DFT results

Compound & Case & Theory & Remark & Core-level Pt 4f7/2 binding energy (from the Fermi level, calibrated to one measured line) [eV] & Core-level Pt 4f7/2 binding-energy shift (relative to the substrate's own line) [eV] \\
\hline
clean Pt(111) surface & surface Pt atom (bonded to H and 9 Pt; level with the adsorbate-free surface's top heavy atom; one of 2 alike) beside reacted SiH(NMe2)3 (split into C6H18N3Si (on Pt) and H (on Pt)), coverage 0.94 per nm² & RPBE ΔSCF on r²SCAN+rVV10 geometries & its lab check passed, but had no case like this; other products may be lower & 70.87 & -0.19 \\